DFT results

We ran GGA-PBE on ScSn<sub>2</sub>BiO<sub>6</sub> (scandium tin bismuth oxide) in Imm2, orthorhombic (under biaxial strain of -3% in the (001) plane) and found that its cell volume per atom is 15.2 Å^3/atom.
We ran PET-OMAD-S (machine-learned potential) on In4AsSb3 in P-4m2 (at 1 GPa) and found that its cell volume per atom is 32.2 Å^3/atom.
When ordered Ga<sub>0.5</sub>Al<sub>0.5</sub>P in R3m, rhombohedral (under biaxial strain of -4.5% in the (0001) plane) is calculated with SevenNet-0 (machine-learned potential), the cell volume per atom is 20.0 Å^3/atom.
We ran GGA-PBE on the Li-Pt-Ag-Ga compound LiPtAgGa in F-43m, cubic and found that its cell volume per atom is 15.5 Å^3/atom.